Ga4PAs2Sb (#6), on the lattice of In4PAs2Sb
functional: DFT-PBE
remark: without LO-TO splitting
highest-frequency Γ mode without LO–TO splitting: 244 1/cm

Ba2InPO6 (#123)
functional: PET-OMat-S (machine-learned potential)
remark: without LO-TO splitting
highest-frequency Γ mode without LO–TO splitting: 999 1/cm